Simulation summary

With transition-state theory on optB88-vdW//r2SCAN+rVV10 (no better than guessing on published processes), we obtain for the initial uptake of HfCl4 with no inhibitor on bare Cu(111) versus β-Si3N4(0001) with 6.0 Cl and 6.0 NH per nm² (precursor partial pressure 10 Pa) (remark: r2SCAN+rVV10 missed its lab check on sticking probabilities; first steps on ideal surfaces, not a film's selectivity; the limits are for a further step that takes 1 s or no time; this approach missed its lab check on selectivity; uptake on chlorinated Si3N4 may be too low) a lower limit of log10 of the uptake rate on Cu(111) over that on chlorinated Si3N4 (150 °C) of 34.7, a lower limit of log10 of the uptake rate on Cu(111) over that on chlorinated Si3N4 (250 °C) of 25.8, a lower limit of log10 of the uptake rate on Cu(111) over that on chlorinated Si3N4 (350 °C) of 19.8, a upper limit of log10 of the uptake rate on Cu(111) over that on chlorinated Si3N4 (150 °C) of 42.8, a upper limit of log10 of the uptake rate on Cu(111) over that on chlorinated Si3N4 (250 °C) of 35.4 and a upper limit of log10 of the uptake rate on Cu(111) over that on chlorinated Si3N4 (350 °C) of 30.4.